DFT results

LiHfSn (P6₃/mmc) / DFT (r2SCAN) / formation energy per atom -0.39 eV/atom